ordered AlSb0.5P0.5 (space group I-42d, tetragonal) / r²SCAN+rVV10 / E_f -0.45 eV per atom